Computed values

crystal  space group  system  method  defect's formation energy in mid-gap, under the growth that favours it [eV]
Ag$_6$GeO$_4$(SO$_4$)  I4$_1$/amd  Ga$_{\mathrm{Ge}}$ defect  the study of a defect (r2SCAN, against HSE06's band edges)  1.29
Y4Al2O9  P21/c  Fe on Al's site  the study of a defect (r2SCAN, against HSE06's band edges)  0.42